DFT results

Crystal & Space group & Functional & Result \\
\hline
BaSrScTiO6 & F-43m & DFT-r2SCAN & length of lattice vector a 8.091 Å; mass density 5.189 g/cc; mean NN distance 2.152 Å \\
BiFe2AlO6 & P4/mmm & DFT-r2SCAN & length of lattice vector a 5.371 Å; c 3.803 Å; mass density 6.715 g/cc; mean NN distance 2.057 Å \\